Simulation summary

tetragonal ordered SnS0.5Se0.5 (P4/mmm) was studied in PW91, where its elastic stiffness constant C44 equals 21.23 GPa.

Within PET-OMat-S (machine-learned potential), rhombohedral Hf2O10V2Zr (R3m) is found to have an elastic stiffness constant C44 of 169.7 GPa, a Poisson's ratio (Voigt–Reuss–Hill average) of 0.301, a longitudinal sound speed in the polycrystalline material of 7.167 km s⁻¹, a polycrystalline shear wave velocity of 3.822 km s⁻¹ and a Debye temperature from elastic constants of 583.9 K.

Within PET-OMAD-S (machine-learned potential), rhombohedral Al2P4ScY (R-3m) is found to have an elastic stiffness constant C44 of 55.53 GPa.

Within GGA-PBE, tetragonal ordered Ga0.8Al0.2Sb (I-4m2) is found to have an elastic stiffness constant C44 of 36.02 GPa, a Poisson's ratio (Voigt–Reuss–Hill average) of 0.237, an empirically predicted hardness HV of 4.360 GPa, a longitudinal sound speed in the polycrystalline material of 4.070 km s⁻¹, a polycrystalline shear wave velocity of 2.390 km s⁻¹ and a Debye temperature from elastic constants of 253.7 K.

trigonal Al2BiLaO6 (P-3m1) was studied in MACE-MPA-0+D3(BJ) (machine-learned potential), where its elastic stiffness constant C44 equals 108.6 GPa.

Within Stillinger-Weber (force field), CdZn5Se3Te3 (P3m1) is found to have an elastic stiffness constant C44 of 24.12 GPa, a Poisson's ratio (Voigt–Reuss–Hill average) of 0.318, a longitudinal sound speed in the polycrystalline material of 4.335 km s⁻¹, a polycrystalline shear wave velocity of 2.240 km s⁻¹ and a Debye temperature from elastic constants of 251.1 K.

Within MACE-MPA-0 (machine-learned potential), rhombohedral ordered ScGa0.5Al0.5O3 (R3) is found to have an elastic stiffness constant C44 of 85.84 GPa, a Poisson's ratio (Voigt–Reuss–Hill average) of 0.303, a longitudinal sound speed in the polycrystalline material of 8.235 km s⁻¹, a polycrystalline shear wave velocity of 4.375 km s⁻¹ and a Debye temperature from elastic constants of 661.8 K.

Within PET-OMAD-S (machine-learned potential), hexagonal Hf2MoN4Nb (P-6m2) is found to have an elastic stiffness constant C44 of 126.1 GPa, a Poisson's ratio (Voigt–Reuss–Hill average) of 0.294, a longitudinal sound speed in the polycrystalline material of 6.208 km s⁻¹, a polycrystalline shear wave velocity of 3.353 km s⁻¹ and a Debye temperature from elastic constants of 505.6 K.